Calculated properties

formula; symmetry; method; shear modulus G [GPa]; tensile modulus [GPa]
NbO(PO4); Pna21; DFT-r2SCAN; 53; 131
Cs7TlNi8Cr12O48; R3; r2SCAN+U; 37; 92
Co9SnGe8; P-6m2; DFT-r2SCAN; 99; 250
Li3Mg3Pd3Si2P; Imm2; DFT-r2SCAN; 37; 97
RbBa4Zr4N8F; I4/mmm; DFT-r2SCAN; 33; 88
Sc5B4N3; P-3m1; DFT-r2SCAN; 181; 418
CaLa2CeN4; C2/m; DFT-r2SCAN; 62; 160
Li2Mg2S3; R-3m; r2SCAN+rVV10; 45; 109
BiMg2GaO6; R3; DFT-r2SCAN; 86; 219
BaMn2VO4(AsO4); I-42d; r2SCAN+U; 40; 105
Bi2AlTe3; P-3m1; r2SCAN+D4; 12; 31
MgTe; Fm-3m; DFT-r2SCAN; 34; 83